Calculated properties

monoclinic HfO<sub>2</sub>, oxygen vacancy, charge -1, spin 1/2, on the O site with 4 Hf at a mean 2.20 Å, about C1 symmetry, nucleus: O with 3 Hf at 2.04 to 2.12 Å, 5.14 Å from the atom with the most spin | DFT-HSE06 | ¹⁷O hyperfine coupling (A<sub>xx</sub> + A<sub>yy</sub> + A<sub>zz</sub>)/3: -7.25 MHz | ¹⁷O anisotropic hfi parameter (A∥ − a)/2: -0.64 MHz | e²qQ/h for ¹⁷O: -0.91 MHz | η<sub>Q</sub>: 0.78 | atomic spin population (Voronoi partitioning): 0.005 electrons | N<sub>s</sub>↑ − N<sub>s</sub>↓ in the atom's PAW sphere: 0.001 electrons
InGaZnO4 (P2/m), Si on Ga's site next to a vacancy of Ga, Ga and Zn ordered in rows, charge -1, spin 1/2, about C1 symmetry, nucleus: O with 2 Ga at 1.89 to 2.20 Å and 2 Zn at 1.98 to 1.99 Å, 2.55 Å from the atom with the most spin | DFT-HSE06 (remark: this charge is never the stable one) | ¹⁷O hyperfine coupling (A<sub>xx</sub> + A<sub>yy</sub> + A<sub>zz</sub>)/3: -25.4 MHz | ¹⁷O anisotropic hfi parameter (A∥ − a)/2: -15.4 MHz | atomic spin population (Voronoi partitioning): 0.087 electrons | N<sub>s</sub>↑ − N<sub>s</sub>↓ in the atom's PAW sphere: 0.004 electrons | PAW-sphere p spin population of the atom: 0.079 electrons
α-Al<sub>2</sub>O<sub>3</sub>, nitrogen substituting for oxygen, charge 0, spin 1/2, about C2 symmetry, nucleus: O with 4 Al at 1.85 to 1.97 Å, 2.86 Å from the atom with the most spin, mean of 2 alike | PBEsol on HSE06 geometries | ¹⁷O hyperfine coupling (A<sub>xx</sub> + A<sub>yy</sub> + A<sub>zz</sub>)/3: -0.32 MHz | ¹⁷O anisotropic hfi parameter (A∥ − a)/2: -1.15 MHz | e²qQ/h for ¹⁷O: 2.33 MHz | atomic spin population (Voronoi partitioning): 0.005 electrons
ZnO, ruthenium substituting for zinc, charge +1, spin 5/2, about C3v symmetry, nucleus: O with 3 Zn at 2.02 Å and 1 Ru at 2.05 Å, 2.05 Å from the atom with the most spin, mean of 4 alike | DFT-HSE06 | ¹⁷O hyperfine coupling (A<sub>xx</sub> + A<sub>yy</sub> + A<sub>zz</sub>)/3: -16.2 MHz | ¹⁷O anisotropic hfi parameter (A∥ − a)/2: -2.06 MHz | e²qQ/h for ¹⁷O: -0.28 MHz | η<sub>Q</sub>: 0.37 | atomic spin population (Voronoi partitioning): 0.271 electrons | N<sub>s</sub>↑ − N<sub>s</sub>↓ in the atom's PAW sphere: 0.010 electrons
hexagonal La<sub>2</sub>O<sub>3</sub> (P-3m1, No. 164), fluorine substituting for oxygen, charge 0, spin 1/2, on the O site with 6 La at a mean 2.73 Å, about C3v symmetry, nucleus: O with 4 La at 2.33 to 2.46 Å, 2.46 Å from the atom with the most spin, mean of 3 alike | r2SCAN on HSE06 geometries (remark: this charge is never the stable one; the defect's images may have set the spin's place; in a test radical the isotropic part was over 25% off the all-electron value) | ¹⁷O hyperfine coupling (A<sub>xx</sub> + A<sub>yy</sub> + A<sub>zz</sub>)/3: -3.96 MHz | ¹⁷O anisotropic hfi parameter (A∥ − a)/2: -3.54 MHz
monoclinic Ga<sub>2</sub>O<sub>3</sub>, silicon substituting for gallium paired with a gallium vacancy, charge -1, spin 1/2, on the Ga site with 4 O at a mean 1.84 Å and the Ga site with 4 O at a mean 1.84 Å, about Cs symmetry, nucleus: O with 4 Ga at 1.87 to 2.12 Å, 2.56 Å from the atom with the most spin, mean of 2 alike | r2SCAN on HSE06 geometries (remark: this charge is never the stable one; in a test radical the isotropic part was over 25% off the all-electron value) | ¹⁷O hyperfine coupling (A<sub>xx</sub> + A<sub>yy</sub> + A<sub>zz</sub>)/3: -6.97 MHz | ¹⁷O anisotropic hfi parameter (A∥ − a)/2: -8.29 MHz
tetragonal GeO<sub>2</sub>, nitrogen substituting for oxygen, charge 0, spin 1/2, about C2v symmetry, nucleus: O with 3 Ge at 1.86 to 1.91 Å, 2.89 Å from the atom with the most spin, mean of 2 alike | PBEsol on HSE06 geometries | ¹⁷O hyperfine coupling (A<sub>xx</sub> + A<sub>yy</sub> + A<sub>zz</sub>)/3: 2.26 MHz | ¹⁷O anisotropic hfi parameter (A∥ − a)/2: 0.28 MHz | e²qQ/h for ¹⁷O: 7.60 MHz | atomic spin population (Voronoi partitioning): -0.003 electrons
α-quartz SiO<sub>2</sub>, platinum interstitial, charge -1, spin 1/2, about C1 symmetry, nucleus: O with 2 Si at 1.60 to 1.86 Å and 1 Pt at 2.35 Å, 2.35 Å from the atom with the most spin | DD-PBE0 on HSE06 geometries (remark: this charge is never the stable one) | ¹⁷O hyperfine coupling (A<sub>xx</sub> + A<sub>yy</sub> + A<sub>zz</sub>)/3: -114 MHz | ¹⁷O anisotropic hfi parameter (A∥ − a)/2: -30.4 MHz | e²qQ/h for ¹⁷O: 3.89 MHz | atomic spin population (Voronoi partitioning): 0.178 electrons
monoclinic ZrO2 (P21/c), vacancy of O next to a vacancy of O, charge +1, spin 1/2, on the O site with 4 Zr at a mean 2.21 Å and the O site with 3 Zr at a mean 2.09 Å, about C1 symmetry, nucleus: O with 4 Zr at 2.14 to 2.30 Å, 6.09 Å from the atom with the most spin | DD-PBE0 on HSE06 geometries | ¹⁷O hyperfine coupling (A<sub>xx</sub> + A<sub>yy</sub> + A<sub>zz</sub>)/3: -12.4 MHz | ¹⁷O anisotropic hfi parameter (A∥ − a)/2: -1.37 MHz | e²qQ/h for ¹⁷O: -1.00 MHz | atomic spin population (Voronoi partitioning): 0.010 electrons
rutile TiO2 (P42/mnm), vacancy of Ti, charge -3, spin 1/2, about C1 symmetry, nucleus: O with 3 Ti at 1.94 to 2.00 Å, 2.45 Å from the atom with the most spin | DFT-HSE06 (remark: this charge is never the stable one) | ¹⁷O hyperfine coupling (A<sub>xx</sub> + A<sub>yy</sub> + A<sub>zz</sub>)/3: -23.2 MHz | ¹⁷O anisotropic hfi parameter (A∥ − a)/2: -18.1 MHz | e²qQ/h for ¹⁷O: 1.64 MHz | η<sub>Q</sub>: 0.86 | atomic spin population (Voronoi partitioning): 0.106 electrons | N<sub>s</sub>↑ − N<sub>s</sub>↓ in the atom's PAW sphere: 0.004 electrons
sinoite (Si<sub>2</sub>N<sub>2</sub>O), oxygen antisite on the nitrogen site, charge 0, spin 1/2, about C1 symmetry, nucleus: O with 2 Si at 1.63 Å, part of the defect, 2.9 Å from the atom with the most spin | DD-PBE0 on HSE06 geometries (remark: this charge is never the stable one) | ¹⁷O hyperfine coupling (A<sub>xx</sub> + A<sub>yy</sub> + A<sub>zz</sub>)/3: 0.13 MHz | ¹⁷O anisotropic hfi parameter (A∥ − a)/2: -0.16 MHz | e²qQ/h for ¹⁷O: -5.22 MHz | atomic spin population (Voronoi partitioning): 0.000 electrons
monoclinic ordered Hf<sub>0.5</sub>Zr<sub>0.5</sub>O<sub>2</sub> (Pc, No. 7), oxygen vacancy, polar orthorhombic phase, Hf and Zr in alternate (001) planes, charge +1, spin 1/2, on the O site with 1 Hf and 2 Zr at a mean 2.11 Å, about C1 symmetry, nucleus: O with 2 Zr at 2.11 to 2.36 Å and 2 Hf at 2.18 to 2.19 Å, 4.5 Å from the atom with the most spin | DFT-HSE06 | ¹⁷O hyperfine coupling (A<sub>xx</sub> + A<sub>yy</sub> + A<sub>zz</sub>)/3: -10.3 MHz | ¹⁷O anisotropic hfi parameter (A∥ − a)/2: -3.83 MHz | e²qQ/h for ¹⁷O: -0.87 MHz | η<sub>Q</sub>: 0.88 | atomic spin population (Voronoi partitioning): 0.061 electrons | N<sub>s</sub>↑ − N<sub>s</sub>↓ in the atom's PAW sphere: 0.001 electrons